1. orthorhombic cesium tantalate [#57]: PBE0, of the electrons alone, at long wavelengths Δn 0.033, refractive index 1.659
2. orthorhombic tantalum oxytrifluoride [#71]: r²SCAN+rVV10 K0 86 GPa